orthorhombic ordered Hg0.6Cd0.4 (space group No. 43) by DFT (r2SCAN) -> net moment 0.00 μB per atom
Ba3RhZn3 (space group Cmcm) by DFT (r2SCAN) -> net moment 0.00 μB per atom
tetragonal La16FePd31B32C16 (space group No. 121) by DFT (PBEsol) -> net moment 0.00 μB per atom
Zr3NiN (space group Cmcm) by DFT (r2SCAN) -> net moment 0.00 μB per atom
tetragonal NaLa2Ag3Te8 (space group No. 99) by r2SCAN+rVV10 -> net moment 0.00 μB per atom
Bi4Ge5IrO18 (space group Pm) by DFT (r2SCAN) (remark: the magnetic order is undecided) -> net moment 0.04 μB per atom
orthorhombic Cu2HgSiSe3S (space group No. 31) by r2SCAN+rVV10 -> net moment 0.00 μB per atom
tetragonal Ra2ErO3Cl (space group No. 129) by DFT (r2SCAN) (remark: 4f moments left out) -> net moment 0.00 μB per atom
clinopyroxene MgFeSi2O6 (space group No. 15) by DFT (r2SCAN) (remark: the magnetic order is undecided) -> net moment 0.40 μB per atom
monoclinic K2Ge2O5 (space group No. 9) by r2SCAN+rVV10 -> net moment 0.00 μB per atom
monoclinic Ag32RhSn7Se32 (space group No. 8) by r2SCAN+rVV10 (remark: the magnetic order is undecided) -> net moment 0.00 μB per atom
alpha-AgGaO2 (space group R-3m) by r2SCANh -> net moment 0.00 μB per atom
tetragonal TiSn2O4 (space group No. 135) by r2SCANh -> net moment 0.00 μB per atom
orthorhombic MgNi2O3 (space group No. 71) by r2SCAN+U -> net moment 0.00 μB per atom
cubic K5(CN2)3 (space group No. 229) by DFT (r2SCAN) (remark: the magnetic order is undecided) -> net moment 0.07 μB per atom
tetragonal Cu2InBSe4 (space group No. 82) by r2SCAN+rVV10 -> net moment 0.00 μB per atom
cubic Sr6SnO8 (space group No. 225) by hybrid DFT (HSE06) -> net moment 0.00 μB per atom
orthorhombic Sc5As4Te (space group No. 71) by DFT (LDA) -> net moment 0.00 μB per atom
orthorhombic V3Zn (space group No. 65) by DFT (r2SCAN) (remark: the magnetic order is undecided) -> net moment 0.00 μB per atom
trigonal LaSc3(BO3)4 by hybrid DFT (HSE06) -> net moment 0.00 μB per atom
monoclinic Ba5SnMo4O18 (space group No. 5) by hybrid DFT (HSE06) -> net moment 0.00 μB per atom
rhombohedral ZnInPS (space group No. 160) by DFT (r2SCAN) -> net moment 0.00 μB per atom
rock-salt KCl (space group Fm-3m) by DFT (r2SCAN) -> net moment 0.00 μB per atom
La3Cu28GeO48 (space group Cm) by r2SCAN+U -> net moment 0.01 μB per atom
Hf6C5O (space group C2/m) by DFT (r2SCAN) -> net moment 0.00 μB per atom
cubic Ca2Fe2O7 (space group No. 227) by r2SCAN+U -> net moment 0.55 μB per atom
hexagonal ScMoB4 (space group No. 191) by DFT (r2SCAN) -> net moment 0.00 μB per atom
ThNi2Ge2 (space group I4/mmm) by DFT (r2SCAN) -> net moment 0.00 μB per atom
orthorhombic LuScO3 (space group No. 73) by r2SCAN+rVV10 -> net moment 0.00 μB per atom
triclinic La36NbW5O72 (space group No. 2) by DFT (PBEsol) -> net moment 0.00 μB per atom
orthorhombic LiBiSiO4 (space group No. 33) by DFT (r2SCAN) -> net moment 0.00 μB per atom
triclinic Pt3Ti(SO4)4 (space group No. 1) by DFT (r2SCAN) -> net moment 0.00 μB per atom